## low-density amorphous InGaZnO4 (5.24 g/cm³), Zn atom (bonded to 3 O and 1 H; to 4 O without the defect; 1.82 Å from the defect) at an O vacancy holding one H (charge -1; as H on metal; the missing O was bonded to 2 In, 1 Ga and 1 Zn; nearest metals Zn at 1.8 Å, Ga at 1.9 Å, In at 2.0 Å, In at 2.6 Å and In at 3.8 Å)
LAK on r2SCAN geometries results
remark: such values missed their lab check; a learned potential made the glass; it may ionize in a larger cell; metals trap two of the electrons, and in HSE06 such forms are almost never as stable as charge +1
⁶⁷Zn quadrupolar coupling constant C_Q: 28.9 MHz